At the DFT-PBEsol level, a (110) slab of Bi1 Mn1 O4 (I41/amd) (7.7 Å thick film) shows a net moment of 0.33 μB per atom.